First-principles data

Task: estimate the r2SCAN+rVV10 result for Cs2PbGeCl6 in Fm-3m.
Answer: mean atoms-in-molecules (AIM) charge on Cs 0.89 e, mean atoms-in-molecules (AIM) charge on Pb 1.29 e, mean atoms-in-molecules (AIM) charge on Ge 1.20 e and mean atoms-in-molecules (AIM) charge on Cl -0.71 e

Task: estimate the r2SCAN+rVV10 result for CsPCl6 in R-3m.
Answer: mean atoms-in-molecules (AIM) charge on Cs 0.90 e, mean atoms-in-molecules (AIM) charge on P 2.14 e and mean atoms-in-molecules (AIM) charge on Cl -0.51 e

Q: What does r2SCAN give for Sc5Co2Te in I4/mcm?
A: The mean atoms-in-molecules (AIM) charge on Sc is 1.28 e, the mean atoms-in-molecules (AIM) charge on Co is -2.29 e and the mean atoms-in-molecules (AIM) charge on Te is -1.82 e.

Task: estimate the r2SCAN result for Zr2InB2 in Cmmm.
Answer: mean atoms-in-molecules (AIM) charge on Zr 1.42 e, mean atoms-in-molecules (AIM) charge on In -0.75 e and mean atoms-in-molecules (AIM) charge on B -1.04 e

Q: What does r2SCAN give for TiAlSi in Cmcm?
A: The mean atoms-in-molecules (AIM) charge on Ti is 1.10 e, the mean atoms-in-molecules (AIM) charge on Al is 0.00 e and the mean atoms-in-molecules (AIM) charge on Si is -1.10 e.

Q: What does r2SCAN+rVV10 give for KTlMgBr4 in P2_1/m?
A: The mean atoms-in-molecules (AIM) charge on K is 0.85 e, the mean atoms-in-molecules (AIM) charge on Tl is 0.72 e, the mean atoms-in-molecules (AIM) charge on Mg is 1.68 e and the mean atoms-in-molecules (AIM) charge on Br is -0.81 e.

Q: What does r2SCAN give for SrGa2P2 in R-3m?
A: The mean atoms-in-molecules (AIM) charge on Sr is 1.40 e, the mean atoms-in-molecules (AIM) charge on Ga is 0.62 e and the mean atoms-in-molecules (AIM) charge on P is -1.32 e.

Q: What does r2SCAN+rVV10 give for 1T-TiTe2 in P-3m1?
A: The mean atoms-in-molecules (AIM) charge on Ti is 1.48 e and the mean atoms-in-molecules (AIM) charge on Te is -0.74 e.